Computed values

When the reaction O-[C3H9Si]* + Hf(NMe2)4 → O-Hf(NMe2)3* + [C3H9Si]NMe2 (Hf(NMe2)4 = tetrakis(dimethylamido)hafnium) at a full inhibitor layer of chlorotrimethylsilane (bound by SiMe3Cl + H* → SiC3H9* + HCl; 2.5 per nm²), less one molecule per cell, on amorphous HfO2 with 6.7 OH per nm² (1.19 nm² cell) is calculated with r2SCAN+rVV10 (remark: not checked against measurements; one patch of a glass that a learned potential made; other bonds change too), the adsorbed-product state energy with respect to the isolated reactants is -1.41 eV and the ΔE, separated reactants → separated products is -0.62 eV.

We ran r2SCAN on an O atom (bonded to 3 In; 3.09 Å from the defect) at interstitial H (charge -1; as a hydroxyl; nearest metals Ga at 2.5 Å, Zn at 2.7 Å, In at 2.7 Å, Zn at 3.1 Å and In at 3.2 Å) in amorphous oxide with a metal composition of In:Ga:Zn = 4:1:1 (remark: not checked against measurements; a learned potential made the glass; it may ionize in a larger cell; metals trap two of the electrons, and in HSE06 such forms are almost never as stable as charge +1; without the cell's charged background, about 0.2 eV higher per unit of positive charge; with the core hole its sign may differ) and found that its ΔE_B(O 1s, initial state) with respect to the pristine-film O average is -0.91 eV and its defect-induced initial-state shift in the O 1s binding energy of the same atom is -0.05 eV.